First-principles data

According to r²SCAN, Ba2ReCO3 (Immm) has a net magnetic moment of 0.00 μB/atom. According to r²SCAN+rVV10, BiSc2O5 (Pc) has a net magnetic moment of 0.00 μB/atom. According to r²SCAN, Ba3V4Ag3 (R3m) has a net magnetic moment of 0.43 μB/atom. At the r²SCAN level, Th2IrS (Cmcm) shows a net magnetic moment of 0.00 μB/atom. At the r²SCAN level, ordered Zr0.5Ti0.5Mn (Fm-3m) shows a net magnetic moment of 0.95 μB/atom. According to r²SCAN+rVV10, Cu9CoO5 (P2/c) (remark: the magnetic order is undecided) has a net magnetic moment of 0.00 μB/atom. According to r²SCAN+U, CaFeO2 (P2_1/m) has a net magnetic moment of 0.00 μB/atom. At the r²SCAN level, CaPtAl2 (Cmcm) shows a net magnetic moment of 0.00 μB/atom. At the r²SCAN+rVV10 level, Ni3In2Bi5 (P-3m1) shows a net magnetic moment of 0.00 μB/atom. According to r²SCAN, BaHfSnTe5 (Pmc21) has a net magnetic moment of 0.00 μB/atom. According to r²SCAN+U, MnO (Pm-3n) has a net magnetic moment of 0.00 μB/atom. At the r²SCAN level, Ba2MnAlN3 (P2_1) shows a net magnetic moment of 0.00 μB/atom. At the r²SCAN level, Co4Rh4IrBe3 (P4/mmm) shows a net magnetic moment of 0.00 μB/atom. At the r²SCAN+U level, Pt2CrTiO6 (Pm) shows a net magnetic moment of 0.00 μB/atom. According to r²SCAN, CrFeGe (P-3m1) has a net magnetic moment of 0.34 μB/atom. At the PBEsol level, NaCaAgHgAs2 (P21/m) shows a net magnetic moment of 0.00 μB/atom. At the r²SCAN+rVV10 level, RuSiO6 (P2_1/c) shows a net magnetic moment of 0.00 μB/atom. According to r²SCAN, Cs2AuSn (I-42m) has a net magnetic moment of 0.00 μB/atom. At the r²SCAN level, V2Mn3C3 (C2/m) shows a net magnetic moment of 0.00 μB/atom. According to r²SCAN, Ca3TiO5 (P4/mbm) has a net magnetic moment of 0.00 μB/atom. According to r²SCAN+U, CsFeO2 (Pbca) has a net magnetic moment of 0.00 μB/atom. At the r²SCAN level, GdSc3O6 (P2_1/c) (remark: the magnetic order is undecided) shows a net magnetic moment of 0.70 μB/atom. At the r²SCAN+U level, FeAlRh2O6 (R3) shows a net magnetic moment of 0.00 μB/atom. According to r²SCAN, NbVMn4 (P1) (remark: the magnetic order is undecided) has a net magnetic moment of 0.16 μB/atom.